First-principles data

With PET-OMat-S (machine-learned potential), we obtain for Al$_{10}$AsP$_7$Sb$_2$ (Pm, no. 6) a G$_{VRH}$ of 38.00 GPa, a Young's modulus E in the Hill approximation of 98.58 GPa, a highest Γ-point phonon frequency of the simulation cell of 347.4 cm^-1, an energy of mixing ΔE$_{mix}$ (reference states: Al$_5$As$_4$Sb and Al$_5$P$_4$Sb, both in space group R-3m) of 2.711 meV atom⁻¹, an isotropic Poisson ratio (VRH) of 0.297 and a longitudinal acoustic velocity (polycrystalline average) of 5.965 km/s.

With Stillinger-Weber (force field), we obtain for Cd$_4$S$_2$SeTe (Amm2, no. 38) a G$_{VRH}$ of 31.13 GPa, a Young's modulus E in the Hill approximation of 78.26 GPa, an isotropic Poisson ratio (VRH) of 0.257, a longitudinal acoustic velocity (polycrystalline average) of 4.196 km/s, a transverse acoustic velocity v$_T$ in polycrystalline form of 2.400 km/s and a Θ$_D$ (elastic) of 262.5 K.